r2SCAN+D3(BJ) run on NbGa5Se9 in P1, two widely spaced dopants finished: cell spin magnetic moment = 4 Bohr magnetons, maximum site-projected spin moment = 1.234 Bohr magnetons